Q: What does GGA-PBEsol give for Co$_{3}$Pt$_{5}$ in P4/mmm, No. 123?
A: The aggregate shear-wave velocity V$_{S}$ is 2.583 km s⁻¹ and the Debye temperature from elastic constants is 361.0 K.

Q: What does MACE-MPA-0 (machine-learned potential) give for Ta$_{3}$Nb$_{2}$VN$_{3}$ in Cm, No. 8?
A: The aggregate shear-wave velocity V$_{S}$ is 2.980 km s⁻¹ and the Debye temperature from elastic constants is 421.2 K.

Q: What does HSE give for Be$_{3}$HgTe$_{3}$S in R3m, No. 160?
A: The aggregate shear-wave velocity V$_{S}$ is 2.366 km s⁻¹ and the Debye temperature from elastic constants is 275.4 K.

Q: What does r²SCAN give for ordered Ta$_{0.5}$Nb$_{2.5}$Se$_{12}$I in Cccm, No. 66?
A: The aggregate shear-wave velocity V$_{S}$ is 1.120 km s⁻¹ and the Debye temperature from elastic constants is 122.7 K.

Task: estimate the PET-OMAD-S (machine-learned potential) result for CdHg$_{5}$S$_{2}$Se$_{4}$ in P1, No. 1.
Answer: aggregate shear-wave velocity V$_{S}$ 1.359 km s⁻¹ and Debye temperature from elastic constants 151.3 K

Q: What does GGA-PBEsol give for YScCr$_{2}$O$_{8}$ in I$\bar{4}$m2, No. 119?
A: The aggregate shear-wave velocity V$_{S}$ is 3.452 km s⁻¹ and the Debye temperature from elastic constants is 501.4 K.

Q: What does PET-OMAD-S+D3(BJ) (machine-learned potential) give for AgLiCdSiSe$_{2}$S$_{2}$ in P1, No. 1?
A: The aggregate shear-wave velocity V$_{S}$ is 1.860 km s⁻¹ and the Debye temperature from elastic constants is 224.5 K.

Q: What does PET-MAD-S 1.6 (machine-learned potential) give for BaSr$_{2}$Cu$_{3}$As$_{3}$ in R32, No. 155?
A: The aggregate shear-wave velocity V$_{S}$ is 2.518 km s⁻¹ and the Debye temperature from elastic constants is 290.3 K.

Task: estimate the r²SCAN result for ordered CaTa$_{1.5}$Nb$_{0.5}$Ru$_{3}$ in I4mm, No. 107.
Answer: aggregate shear-wave velocity V$_{S}$ 2.775 km s⁻¹ and Debye temperature from elastic constants 355.9 K

Q: What does PET-OMAD-S (machine-learned potential) give for ordered In$_{0.4}$Ga$_{0.6}$P$_{0.8}$As$_{0.2}$ in Imm2, No. 44?
A: The aggregate shear-wave velocity V$_{S}$ is 2.735 km s⁻¹ and the Debye temperature from elastic constants is 321.0 K.

Q: What does EAM (force field) give for PdAu$_{5}$Cu$_{4}$ in Cmmm, No. 65?
A: The aggregate shear-wave velocity V$_{S}$ is 1.521 km s⁻¹ and the Debye temperature from elastic constants is 208.6 K.

Task: estimate the PET-OMat-S (machine-learned potential) result for NaLiMn$_{3}$Te$_{4}$ in Cm, No. 8.
Answer: aggregate shear-wave velocity V$_{S}$ 1.307 km s⁻¹ and Debye temperature from elastic constants 140.4 K

Task: estimate the PET-MAD-S 1.6 (machine-learned potential) result for Ta$_{3}$Nb$_{2}$Se$_{4}$ in Cm, No. 8.
Answer: aggregate shear-wave velocity V$_{S}$ 2.527 km s⁻¹ and Debye temperature from elastic constants 316.4 K

Task: estimate the GGA-PBEsol result for Sr6IrRhC6P4N2 in Pm.
Answer: aggregate shear-wave velocity V$_{S}$ 2.012 km s⁻¹ and Debye temperature from elastic constants 243.5 K

Task: estimate the r²SCAN result for Hf2SnSiO8 in Imm2.
Answer: aggregate shear-wave velocity V$_{S}$ 3.709 km s⁻¹ and Debye temperature from elastic constants 551.9 K

Q: What does PET-OMat-S (machine-learned potential) give for ordered Hf$_{0.5}$Zr$_{0.5}$N in P321, No. 150?
A: The aggregate shear-wave velocity V$_{S}$ is 3.450 km s⁻¹ and the Debye temperature from elastic constants is 486.7 K.

Q: What does PET-OMat-S (machine-learned potential) give for Ca$_{3}$MnCo$_{2}$Ru$_{3}$P$_{6}$ in F222, No. 22?
A: The aggregate shear-wave velocity V$_{S}$ is 3.485 km s⁻¹ and the Debye temperature from elastic constants is 458.2 K.

Q: What does GGA-PBEsol give for BaGa$_{2}$Te$_{4}$ in Cccm, No. 66?
A: The aggregate shear-wave velocity V$_{S}$ is 1.582 km s⁻¹ and the Debye temperature from elastic constants is 161.6 K.

Q: What does GGA-PBEsol give for ordered TiRhAs$_{0.25}$P$_{0.75}$ in P$\bar{4}$3m, No. 215?
A: The aggregate shear-wave velocity V$_{S}$ is 3.051 km s⁻¹, the Debye temperature from elastic constants is 408.2 K and the directionally averaged hole effective mass (harmonic mean) is 0.599 m₀.

Q: What does GGA-PBEsol give for MoMnGaC in P-3m1?
A: The aggregate shear-wave velocity V$_{S}$ is 3.529 km s⁻¹ and the Debye temperature from elastic constants is 512.0 K.

Q: What does GGA-PBEsol give for TiCoAl in P$\bar{6}$2m, No. 189?
A: The aggregate shear-wave velocity V$_{S}$ is 3.398 km s⁻¹ and the Debye temperature from elastic constants is 478.2 K.

Q: What does GGA-PBEsol give for Li8TeSe3O16 in P2?
A: The aggregate shear-wave velocity V$_{S}$ is 3.344 km s⁻¹ and the Debye temperature from elastic constants is 512.8 K.

Q: What does PET-MAD-S 1.6 (machine-learned potential) give for InPd4Bi2Sb in Imm2?
A: The aggregate shear-wave velocity V$_{S}$ is 1.319 km s⁻¹ and the Debye temperature from elastic constants is 160.0 K.

Q: What does r²SCAN give for Ti$_{3}$Co$_{2}$Cu in P$\bar{3}$m1, No. 164?
A: The aggregate shear-wave velocity V$_{S}$ is 3.252 km s⁻¹ and the Debye temperature from elastic constants is 451.7 K.